DFT results

At the r2SCAN+rVV10 level, triclinic BiSb₂GaTe₆ [P1] shows a theoretical largest eigenvalue gap in the neighborhood of the Fermi level of 0.438 eV and a theoretical energy gap between occupied and unoccupied states of 0.438 eV. According to PET-OMAD-S (machine-learned potential), SnGe4C [Cm] has a V/N of 20.1 Å³/atom. At the PBEsol level, the (100) surface of Ga5As2Sb3 [I-4m2] (8.4 Å film) shows a valence band maximum below the vacuum level of 4.55 eV. At the revTPSS level, Sb substituting for Bi in Ba2BiTaO6 [R-3] (1 in 4) (remark: doubtful: it includes the strain energy of another functional's geometry) shows a substitutional energy of 0.10 eV. At the PBEsol level, a neutral palladium antisite on the scandium site in hexagonal Sc-Pd-In compound Sc₃Pd₂In₄ [P-6] (calculated in a cell of 27 atoms) shows a density of states within about 0.4 eV of the Fermi energy of 0.481 states/eV per atom. According to HSE06, a neutral C vacancy in Si3C [P-3m1] (32-atom cell) has a density of states within about 0.4 eV of the Fermi energy of 0.130 states/eV per atom. According to LDA, monoclinic Ti₁₀B₅CSi₄ [Pm] (remark: doubtful: it includes the strain energy of another functional's geometry) has a heat of formation of -0.57 eV atom⁻¹. According to LDA, orthorhombic TaMoTe₄ (tantalum molybdenum telluride) [Pmn2₁] (remark: doubtful: it includes the strain energy of another functional's geometry) has a heat of formation of -0.32 eV atom⁻¹. At the r2SCAN+SOC level, the (0 1 0) facet of monoclinic LuO₂ (lutetium oxide) [C2/m] (7.1 Å thick) shows an electron affinity of 1.46 eV. At the optB86b-vdW level, the (10-10) facet of trigonal MgLaPd₂Ge₂ (magnesium lanthanum palladium germanide) [P-3m1] (15.0 Å thick) (remark: doubtful: it includes the strain energy of another functional's geometry) shows a surface formation energy of 1.57 J/m^2. According to PBEsol, a sulfur-for-antimony substitution (site 2 of 2) in trigonal Ga₂PSb [P3m1] (1-in-8 replacement) (remark: doubtful) has a substitutional energy of -0.50 eV. At the PBEsol level, cubic Hf-Cr-Ru-Al compound HfCrRuAl [F-43m] (remark: doubtful: the moment doesn't fit the electron count, so bands are partly filled on this k-mesh) shows a theoretical energy gap between occupied and unoccupied states of 0.000 eV.